Simulation summary

Calculations on the point defect Si(Ca) in fluorite calcium difluoride with DD-RSH-CAM (remark: this charge state isn't settled) yield a nearest-neighbor Si-F distance (charge state -3) of 2.20 Å, a displacement of Si from the lattice site in charge state -3 of 1.15 Å, a nearest-neighbor Si-F distance (charge state -4) of 2.33 Å and a displacement of Si from the lattice site in charge state -4 of 1.15 Å. With hybrid DFT (HSE06), we obtain for the point defect Siᵢ in α-aluminium trifluoride (space group R-3c) (remark: this charge state isn't settled) a nearest-neighbor Si-F distance (charge state +4) of 1.66 Å, a nearest-neighbor Si-F distance (charge state +2) of 2.07 Å, a nearest-neighbor Si-F distance (charge state 0) of 1.58 Å, a nearest-neighbor Si-F distance (charge state -1) of 1.63 Å and a nearest-neighbor Si-F distance (charge state -2) of 1.66 Å.